{"formula": "hydroxylated (1̄11) face of monoclinic-phase HfO₂ bearing 2.3 terminal and 2.3 bridging OH groups per square nanometer", "case": "surface O atom (bonded to Hf, and to Sn of the adsorbate; level with the adsorbate-free surface's top heavy atom) beside the adsorbed product of the step O-H* + O-Sn(NMe2)3* → (O)2Sn(NMe2)2* + HNMe2 (earlier: Sn(NMe2)4 binds at O-H and loses NMe2 as HNMe2), coverage 0.76 × 10¹⁴ cm⁻²", "xc": "r2SCAN ΔSCF on r2SCAN+rVV10 geometries", "remark": "its lab check passed, but had no case like this; the product may have lower forms", "O 1s BE (vs. E_vac of the adsorbate-free surface, one-point calibration to experiment) [eV]": 534.79, "O 1s BE shift from the substrate signal [eV]": -0.42, "initial-state contribution to the substrate-referenced oxygen 1s binding-energy shift [eV]": -0.46, "final-state (screening) contribution to the O 1s binding energy shift from the substrate line [eV]": 0.04}
{"formula": "a-SiO₂ with OH coverage of 4.1 nm⁻²", "case": "surface O atom (bonded to Si, and to Sn of the adsorbate; accepting an H bond from O; 0.4 Å below the adsorbate-free surface's top heavy atom) beside the adsorbed product of the step O-H* + Sn(NMe2)4 → O-Sn(NMe2)3* + HNMe2, coverage 0.69 × 10¹⁴ cm⁻²", "xc": "r2SCAN ΔSCF on r2SCAN+rVV10 geometries", "remark": "its lab check passed, but had no case like this; one small patch, and a learned potential made the glass; the surface is metastable, as it has a lower form; the product may have lower forms", "O 1s BE (vs. E_vac of the adsorbate-free surface, one-point calibration to experiment) [eV]": 537.33, "O 1s BE shift from the substrate signal [eV]": -0.87, "initial-state contribution to the substrate-referenced oxygen 1s binding-energy shift [eV]": -0.18, "final-state (screening) contribution to the O 1s binding energy shift from the substrate line [eV]": -0.69}